Calculated properties

When HfSnPtSe$_{3}$S$_{3}$ (space group P1) is calculated with rVV10, the heat of formation is -0.70 eV/atom.
We ran MS2 on ordered Sn$_{0.75}$Ge$_{0.25}$O$_{2}$ (space group R-3) and found that its heat of formation is -1.79 eV/atom.
When the Rb-Cu-Bi compound Rb$_{2}$CuBi (space group Cmcm) is calculated with HSE06 hybrid DFT, the heat of formation is -0.30 eV/atom.
When PdAg (space group P-6m2) is calculated with PET-OMAD-S (machine-learned potential), the heat of formation is -0.03 eV/atom.
We ran MACE-MPA-0 (machine-learned potential) on Ga$_{5}$Al$_{3}$N$_{7}$P (space group P3m1) and found that its heat of formation is -0.69 eV/atom.
When the Ni-Au-Pb compound Ni$_{2}$AuPb (space group P4/mmm) is calculated with r2SCAN meta-GGA, the heat of formation is 0.19 eV/atom.
When ordered Cd$_{0.25}$Hg$_{0.75}$Se$_{0.25}$Te$_{0.75}$ (space group R3m) is calculated with MS-B86bl, the heat of formation is -0.27 eV/atom.
When ordered In$_{0.8}$Ga$_{0.2}$As (space group Imm2) is calculated with SOGGA11, the heat of formation is -0.17 eV/atom.
When the Sc-Co-Al-In compound Sc$_{3}$Co$_{6}$AlIn$_{2}$ (space group C2/m) is calculated with HSE06 hybrid DFT, the heat of formation is -0.08 eV/atom.
We ran HSE06 hybrid DFT on ordered Mo$_{0.25}$W$_{0.75}$O$_{3}$ (space group Pm) and found that its heat of formation is -2.06 eV/atom.
When the Mg-Cu-Ni-In compound Mg$_{3}$CuNi$_{2}$In$_{3}$ (space group P-62m) is calculated with r2SCAN+rVV10, the heat of formation is -0.10 eV/atom.
We ran vdW-DF-C09 on HfMoSi (hafnium molybdenum silicide) (space group Ima2) and found that its heat of formation is -0.56 eV/atom.
We ran r2SCAN meta-GGA on ordered Ge$_{0.25}$Sn$_{0.5}$Si$_{0.25}$ (space group Cm) and found that its heat of formation is 0.20 eV/atom.
When BaCu2SiSe2Te2 (space group C2) is calculated with HSE06 hybrid DFT, the heat of formation is -0.77 eV/atom.
When Rh$_{3}$Zn$_{2}$Sb (rhodium zinc antimonide) (space group P-3m1) is calculated with DFT-LDA, the heat of formation is -0.43 eV/atom.
We ran vdW-DF2 on HfW$_{2}$C$_{3}$ (hafnium tungsten carbide) (space group P-3m1) (remark: doubtful: it includes the strain energy of another functional's geometry) and found that its heat of formation is -0.17 eV/atom.
We ran HSE06 hybrid DFT on Cu2ZnSnSe3S (space group Cm) and found that its heat of formation is -0.54 eV/atom.
When Sr$_{2}$HgI$_{4}$ (strontium mercury iodide) (space group R-3m) is calculated with optB86b-vdW, the heat of formation is -1.73 eV/atom.
We ran SOGGA on Y$_{6}$Ge$_{3}$Se$_{2}$S (space group C2/m) and found that its heat of formation is -1.47 eV/atom.
When Ga$_{3}$AlSbP$_{2}$N (space group Pmm2) is calculated with MACE-MPA-0 (machine-learned potential), the heat of formation is -0.32 eV/atom.
When Ni$_{2}$C (nickel carbide) (space group P-62m) is calculated with HSE06 hybrid DFT (remark: doubtful: it includes the strain energy of another functional's geometry), the heat of formation is 0.45 eV/atom.
When Mg2PtAg (space group P4/mmm) is calculated with DFT-LDA, the heat of formation is -0.56 eV/atom.
We ran vdW-DF3-opt1 on MgPb2SnSe2S2 (space group P2/m) and found that its heat of formation is -0.75 eV/atom.
We ran RPA@r2SCAN on ordered W$_{0.5}$Mo$_{0.5}$Ru (space group P4/mmm) and found that its heat of formation is 0.09 eV/atom.
When Cs4Zn2SnSi (space group Amm2) is calculated with r2SCAN meta-GGA, the heat of formation is -0.18 eV/atom.
When the Ti-Mo-Pd-Al compound Ti$_{3}$Mo$_{3}$PdAl (space group R3) is calculated with HSE06 hybrid DFT, the heat of formation is -0.25 eV/atom.
We ran MACE-MPA-0 (machine-learned potential) on TiNiGe (space group Pnma) and found that its heat of formation is -0.68 eV/atom.
We ran DFT (PBEsol) on K$_{2}$AgOI (space group P4/mmm) and found that its heat of formation is -1.07 eV/atom.
We ran r2SCAN+rVV10 on the Ag-Pd compound Ag$_{5}$Pd (space group P-62m) and found that its heat of formation is -0.04 eV/atom.
When tetragonal ZnAuCuSiSe₄ (space group I-4, no. 82) is calculated with DFT (PBEsol), the heat of formation is -0.29 eV/atom.
When Ba4SrTe5 (space group R-3m) is calculated with HSE06 hybrid DFT (remark: doubtful: it includes the strain energy of another functional's geometry), the heat of formation is -2.02 eV/atom.
We ran MS0 on Cd3HgS3Se (space group Amm2) and found that its heat of formation is -0.52 eV/atom.